Calculated properties

Compound, Symmetry, Case, Method, Remark, Result
Zr2WO4(PO4)2, Pbcn, "F on O's site, site 8d at 0.03 0.17 0.42", HSE06, further charges may be stable, (+1/-1) defect level above the top of the valence band 4.49 eV; (+1/-1) defect level below the bottom of the conduction band 0.78 eV
zinc-blende gallium monophosphide, F-43m, pair made of a substitutional nitrogen impurity at the phosphorus site and a missing phosphorus atom, r2SCAN, N_P–v_P(-3) can rearrange into a lower defect; N_P–v_P can rearrange into a lower defect, (-1/-3) defect level above the top of the valence band 1.65 eV
rhombohedral AlGaO3, R32, substitutional promethium impurity at the gallium site, r²SCAN with HSE06 band edges, further charges may be stable; 4f levels left out, (+1/0) defect level above the top of the valence band 1.09 eV; (+1/0) defect level below the bottom of the conduction band 4.93 eV
monoclinic As2S2Se, P21/c, "selenium antisite on the arsenic site, 4e (0.05, 0.13, 0.28)", r²SCAN+rVV10 with HSE06 band edges, -, (+1/0) defect level above the top of the valence band 1.01 eV; (+1/0) defect level below the bottom of the conduction band 0.78 eV; (0/-1) defect level above the top of the valence band 1.09 eV; (0/-1) defect level below the bottom of the conduction band 0.70 eV
baddeleyite-type hafnium(IV) oxide, -, pair made of a substitutional magnesium impurity at the hafnium site and a substitutional silicon impurity at the hafnium site, PBE0, the host may rearrange around Mg_Hf–Si_Hf(0), (0/-2) defect level above the top of the valence band 2.01 eV
Bi2O2Se, C2/c, O vacancy, HSE06, further charges may be stable, (+2/0) defect level above the top of the valence band 1.48 eV; (+2/0) defect level below the bottom of the conduction band 0.13 eV
monoclinic AgCaLaTe3, P21/m, "substitutional nitrogen impurity at the tellurium site, 2e (0.58, 0.25, 0.34)", r²SCAN+rVV10 with HSE06 band edges, further charges may be stable, (+1/-1) defect level above the top of the valence band 0.11 eV; (+1/-1) defect level below the bottom of the conduction band 1.14 eV
orthorhombic Bi3GaS6, Cmc21, hydrogen in an interstitial position, DD-RSH-CAM, -, (+1/-1) defect level above the top of the valence band 1.75 eV; (+1/-1) defect level below the bottom of the conduction band 0.37 eV
monoclinic gallium orthovanadate (GaVO4), C2/m, gallium interstitial, HSE06, -, (+3/+2) defect level above the top of the valence band 1.66 eV; (+3/+2) defect level below the bottom of the conduction band 2.05 eV
monoclinic Cd3SSe2, Cc, substitutional fluorine impurity at the sulfur site, r²SCAN+rVV10 with HSE06 band edges, -, (+1/0) defect level above the top of the valence band 1.67 eV; (+1/0) defect level below the bottom of the conduction band 0.02 eV
cubic Pa3Rh3Sb4, I-43d, hydrogen in an interstitial position, r²SCAN with HSE06 band edges, -, (+1/0) defect level above the top of the valence band 0.62 eV; (+1/0) defect level below the bottom of the conduction band 0.29 eV
sphalerite-type cadmium(II) telluride, -, pair made of a substitutional sodium impurity at the cadmium site and a substitutional sodium impurity at the cadmium site, r2SCAN, a lower state of Na_Cd–Na_Cd(0) may be missing, (0/-2) defect level above the top of the valence band 0.36 eV